DFT results

Task: estimate the PBE result for a 2D form of chromium thiobromide (uniaxially strained in-plane by -1.2%, normal to a shortest lattice vector).
Answer: largest spin moment on one atom 2.915 μB, energy relative to the unstrained cell 1.434 meV/atom and uniaxial stress, positive in tension -1.306 N/m